## cubic MgMo2O4(111) surface (#227)
band alignment (HSE06, as a correction to r²SCAN+U+rVV10) results
remark: about 1.5 eV less on a face of like energy
barrier for electrons from GaAs by HSE06 at the most stable face: 2.97 eV

## perovskite InCrO3(121) surface
band alignment (HSE06, as a correction to r²SCAN+U+rVV10) results
barrier for electrons from GaAs by HSE06 at the most stable face: -0.15 eV
barrier for holes from GaAs by HSE06 at the most stable face: 1.81 eV
limiting barrier from GaAs by HSE06: -0.15 eV

## tetragonal Tl3TaSe2S2(110) surface (#113), against: GaAs
band alignment (HSE06, as a correction to r²SCAN+rVV10) results
remark: the crystal distorts in a learned potential
barrier for electrons from GaAs by HSE06 at the most stable face: 1.09 eV
barrier for holes from GaAs by HSE06 at the most stable face: 0.45 eV
limiting barrier from GaAs by HSE06: 0.45 eV